## tetragonal VCo3Ga2 (space group No. 123)
HSE03 results
D(E) averaged from about 0.2 eV below to about 0.2 eV above EF: 0.442 states/eV per atom